Calculated properties

According to LDA, Sc2PBi (P63/mmc) has a single-crystal elastic constant C33 of 137.4 GPa, a single-crystal elastic constant C44 of 69.45 GPa, a ν_VRH of 0.347, a polycrystalline longitudinal elastic wave velocity v_l of 4.421 km/s, a v_t (polycrystal) of 2.139 km/s and an elastic-constant Debye temperature T_D of 259.2 K. According to PBEsol, FePtCu2 (I-4m2) has a compression modulus of 199 GPa. According to HSE06, CsBrF2 (R-3m) (same cell size and shape as RbBrF2) has a theoretical smallest direct gap of 4.829 eV. According to AM05, CsCuF6 (R-3) (under biaxial strain of +0.5% in the (10-10) plane) has an average electron effective mass of 3.64 m₀. At the r2SCAN level, CsAg2TlSe2 (P-3m1) shows an elastic-constant Debye temperature T_D of 164.5 K. According to PBEsol, Nb2CoNi3 (Cmmm) has an average volume per atom of 12.5 Å³/atom. At the HSE06 level, Co2AlCu (P4mm) (remark: doubtful: it includes the strain energy of another functional's geometry) shows a ΔH_f of -0.12 eV atom⁻¹. According to M06-SX, Mg2Cd4Se4TeS (Cm) (same cell size and shape as Mg2Zn4Se4TeS) (remark: doubtful: a control may not isolate what it is meant to, or may not be quite as described) has a theoretical smallest direct gap of 2.251 eV and an orientationally averaged effective hole mass (harmonic average) of 0.446 m₀. According to PBEsol, SbAlPAs (Cm) has a R at 589 nm of 55.57 %, a RI at 589 nm of 3.869, a 589 nm extinction coefficient of 3.336, a RI at 193 nm of 1.008 and a 193 nm extinction coefficient of 2.362. According to OFR2, CsHI2 (I4/mcm) has an orientationally averaged effective hole mass (harmonic average) of 0.895 m₀. According to PET-OMat-S (machine-learned potential), NbCo2Ag (P4/mmm) (ordered, space group P4/mmm, 33% unlike pairs) has an average volume per atom of 14.2 Å³/atom. According to MS0, Ti5Ni3 (P4/mmm) ((001) in-plane biaxial strain of +2.4%, no out-of-plane cell relaxation) has a D(E) averaged from about 0.2 eV below to about 0.2 eV above E_F of 0.945 states/eV per atom.